Computed values

r²SCAN predicts that ordered Hf₃Zr₀.₅Ti₀.₅N (space group No. 225) has a transverse speed of sound in a polycrystal of 2.728 km/s and an elastic Debye temperature of 344.9 K.